Calculated properties

Ni$_3$Cd$_3$AlAs (Pmm2, no. 25) was studied in DFT-LDA, where its DOS within ~0.2 eV of E$_F$ equals 0.374 states/eV per atom. Within DFT (PBE), Ti4Si3Ge (P2/m) (+1.5% uniaxial strain along [100]) is found to have a DOS within ~0.2 eV of E$_F$ of 0.550 states/eV per atom, a strain-induced change in total energy of 0.889 meV atom⁻¹ and a σ$_{uniaxial}$ (tensile > 0) of 1.486 GPa. Bi2TiAlO6 (#87) was studied in DFT (PBEsol) (remark: doubtful), where its DOS within ~0.2 eV of E$_F$ equals 0.330 states/eV per atom. NbWTe4 (P-6m2) was studied in rev-vdW-DF2, where its DOS within ~0.2 eV of E$_F$ equals 0.546 states/eV per atom. Within DFT-LDA, LaMnSi$_2$ (Cmcm, no. 63) (-3% equibiaxial strain in (100), other strain components zero) is found to have a DOS within ~0.2 eV of E$_F$ of 0.582 states/eV per atom, a degree of spin polarisation around E$_F$ of -17.58 % and a largest local magnetic moment (spin contribution) of 1.502 μB. Measurements on unstrained LaMnSi2 (TbFeSi2 type, Cmcm) find an ordered moment of 2.07 μB (for Mn, neutron diffraction). Within vdW-DF2, Mg2ScTa (Pmm2) (+1% biaxial strain in the (001) plane) is found to have a DOS within ~0.2 eV of E$_F$ of 0.901 states/eV per atom. Within DFT (PBE), cubic Laves phase LaIr$_2$ ((001) plane strained biaxially by -1.5%) (remark: doubtful) is found to have a DOS within ~0.2 eV of E$_F$ of 0.552 states/eV per atom. Within PBE+SOC, SnGe (F-43m) (remark: doubtful) is found to have a DOS within ~0.2 eV of E$_F$ of 0.044 states/eV per atom. Within AM05, HfMoSe5 (#107) is found to have a DOS within ~0.2 eV of E$_F$ of 0.620 states/eV per atom. Within PBE+D3(BJ), PtSSe (P-3m1) (remark: doubtful) is found to have a DOS within ~0.2 eV of E$_F$ of 0.170 states/eV per atom. PtAgIn4 (P4/mmm) was studied in r2SCAN meta-GGA, where its DOS within ~0.2 eV of E$_F$ equals 0.389 states/eV per atom. NbCrB$_7$C (Pm, no. 6) was studied in r2SCAN meta-GGA, where its DOS within ~0.2 eV of E$_F$ equals 0.120 states/eV per atom. Ru$_2$Co$_3$Zn$_5$ (P-6m2, no. 187) was studied in DFT (PBE), where its DOS within ~0.2 eV of E$_F$ equals 0.765 states/eV per atom, its degree of spin polarisation around E$_F$ equals -13.73 % and its largest local magnetic moment (spin contribution) equals 1.101 μB. Mn$_3$Ga (Pm, no. 6) was studied in DFT (PBEsol), where its DOS within ~0.2 eV of E$_F$ equals 1.012 states/eV per atom and its largest local magnetic moment (spin contribution) equals 2.310 μB. When Mn3Ga (D0_22, I4/mmm) is measured, the ordered moment is 3.29 μB (for Mn, 2b site, total magnitude, tilted 21 deg from c-axis, neutron diffraction). ZrWHf2N4 (P-3m1) (on the lattice of ZrWMo2N4) was studied in DFT (PBE), where its DOS within ~0.2 eV of E$_F$ equals 0.400 states/eV per atom. rock salt yttrium arsenide (-0.75% [001] uniaxial strain) was studied in DFT (PBE), where its DOS within ~0.2 eV of E$_F$ equals 0.111 states/eV per atom, its strain-induced change in total energy equals 0.790 meV atom⁻¹ and its σ$_{uniaxial}$ (tensile > 0) equals -1.349 GPa.